Calculated properties

Q: What does r²SCAN give for cubic TiYF₆ (space group Fm3̄m) (+1% (110) biaxial strain) (remark: doubtful: the cells may be in different spin or electronic states, so their differences needn't come from the stated change)?
A: The strain-induced change in total energy is -32.36 meV/atom and the mean in-plane stress (negative in compression) is 0.704 GPa.

Q: What does PET-MAD-S 1.6+D3(BJ) (machine-learned potential) give for triclinic C₈H₁₀N₂O₆ (space group P1) (+2.4% [100] uniaxial strain)?
A: The strain-induced change in total energy is 0.247 meV/atom and the uniaxial stress σ (positive in tension) is 0.373 GPa.